Calculated properties

formula; system; functional; remark; energy relative to the adsorbed state F* [eV]
subsurface F interstitial at the Mo(321) stepped surface; least strongly bound atom of the F adlayer (10.8 nm⁻², 6 per cell), lowest-energy site at a depth of 2.15 to 4.3 Å, other adatoms remaining on the surface; rev-vdW-DF2; this method missed its lab check on pure metals; 5.20
interstitial F atom beneath the tetragonal WSi₂(112) surface with Si termination; least strongly bound atom of the F adlayer (4.8 nm⁻², 4 per cell), lowest-energy site at a depth of 2.15 to 4.3 Å, other adatoms remaining on the surface; RPBE on rescaled rev-vdW-DF2 geometries; "the same calculation in rev-vdW-DF2 missed its lab check on pure metals; metastable, as a structure with a displaced host atom lies lower"; 6.29